Simulation summary

rhombohedral Au₂In₂Pd₃ in R3̄m
functional: r²SCAN
lattice constant a: 4.559 Å
lattice parameter c: 20.38 Å

orthorhombic FeGaMnNi₅ in Amm2
functional: r²SCAN
remark: doubtful
S-wave velocity of the polycrystalline material: 2.804 km/s
θ_D from elastic constants: 415.2 K

triclinic Bi₂Mg₂Sr in P1̄, Y replacing Sr (Y_Sr), 1/5 substitution
functional: r2SCAN+SOC
remark: doubtful: it includes the strain energy of another functional's geometry
ΔE_sub: 1.76 eV

tetragonal Ca₂O₇Ru₂ in I4₁/amd, Zn replacing Ru (Zn_Ru), 1/8 substitution
functional: PBEsol+DMFT
highest long-lived on-site d-electron moment in the paramagnetic (PM) phase: 1.740 Bohr magnetons
max. d-shell μ_inst: 2.293 Bohr magnetons

orthorhombic As₂La₄STe (110) surface in Imma, 6.1-Å-thick slab
functional: PBEsol
electronic density of states near the Fermi level (within about 0.2 eV): 0.550 states/eV per atom

trigonal Ga₃Mg₃PdPt₂ in P31m, neutral Ga-site vacancy (V_Ga), 27 atoms per supercell
functional: HSE06
electronic density of states near the Fermi level (within about 0.4 eV): 0.285 states/eV per atom

Au5Zn4Ge in P4/mmm, (110) surface, 9.1 Å film
functional: HSE06
calculated electronic band gap: 0.00 eV

orthorhombic BiIrS in Pca2₁, Sn replacing Bi (Sn_Bi), 1/8 substitution
functional: HSE06
calculated width of the largest electronic gap close to E_F: 1.017 eV
calculated electronic gap between occupied and empty levels: 0.000 eV